1. Al (space group Fm-3m): PBEsol polycrystalline shear wave velocity 3.576 km s⁻¹, Debye temperature from elastic wave velocities 470.9 K; vs experiment: transverse speed of sound 3.1 km/s (273 K), Debye temperature 428 K (fcc)
2. In2PAs (space group R3m, rhombohedral): GFN1-xTB (tight binding) polycrystalline shear wave velocity 1.936 km s⁻¹, Debye temperature from elastic wave velocities 215.6 K